DFT results

r2SCAN ΔSCF run on 4H-SiC (P63mc), Be on C's site, 4H polytype, charge +2, on the C site with 4 Si at 1.89 Å, atom: Be with 3 C at 1.83 to 1.84 Å and 6 Si at 2.20 to 2.44 Å, part of the defect (remark: such values missed their lab check, which had only other elements; functionals differ on Be's initial-state shifts) finished: initial-state part of the Be 1s shift (relative to Be on Si's site at charge -2) = 3.85 eV, final-state (screening) part of the Be 1s shift (relative to Be on Si's site at charge -2) = -0.21 eV